DFT results

F5 Sc1 Sr1 in P4/nmm, No. 129 by r2SCAN+rVV10 => computed lowest direct bandgap 6.07 eV
Mg2 Mo1 O6 V1 in R3, No. 146 by r²SCAN => computed lowest direct bandgap 0.61 eV
Sb1 Sc2 in P4/nmm, No. 129 by r2SCAN+rVV10 => enthalpy of formation -0.9 eV/atom
Al1 Cr1 P2 in I-42d, No. 122 by GGA-PBE => enthalpy of formation -0.2 eV/atom
Co1 P1 Ru1 in P-62m, No. 189, double counting: fixed, kelvin: 600 by PBEsol+DMFT at 600 K with a fixed double counting, paramagnetic => paramagnetic DMFT band gap 0.0 eV, DMFT mass enhancement 1.4, Sommerfeld coefficient γ per formula unit from DMFT 13.2 mJ/(mol K²), largest dynamically screened local magnetic moment along a single axis in the paramagnetic phase (DMFT) 0.3 μ_B, highest DMFT-calculated instantaneous local moment along the quantization axis 1.51 μ_B
Br6 O2 Rb8 in I4/mmm, No. 139 by r2SCAN+rVV10 => magnetic moment per atom 0.0 Bohr magnetons per atom
Ca2ZrSi4O12 in P21/m by r²SCAN => magnetic moment per atom 0.0 Bohr magnetons per atom
Nb1 S4 Tl3 in I-43m, No. 217 by r2SCANh => computed lowest direct bandgap 3.33 eV, computed E_g (with SOC) 2.76 eV, mass density 6.00 g/cm3, energy above the convex hull of competing phases -55 meV atom⁻¹; vs measured: optical gap = 2.5 eV (optical transmittance edge), band gap = 2.58 eV